DFT results

1. O-deficient site (V_O) with added N close to the a-HfO<sub>2</sub>/a-In<sub>3</sub>GaZn<sub>2</sub>O<sub>8</sub> interface, 0.1 Å into the amorphous HfO2 from interface 1: HSE06 hybrid DFT (remark: one site in one model; includes a wider rearrangement of the stack; this method missed its lab check) +4/+1 CTL referenced to the VBM of amorphous In<sub>3</sub>GaZn<sub>2</sub>O<sub>8</sub> 1.60 eV